DFT results

Calculations on LaPdAs (P63/mmc) (r2SCAN structure) with DFT-PBEsol yield a ballistic conductance per area (across the (0001) plane) of 0.0358 ×10¹⁵ S/m², a ballistic conductance per area (across the (10-10) plane) of 0.0799 ×10¹⁵ S/m², a ballistic conductance per area (across the (11-20) plane) of 0.0793 ×10¹⁵ S/m² and a ballistic conductance per area (across the (10-11) plane) of 0.0749 ×10¹⁵ S/m².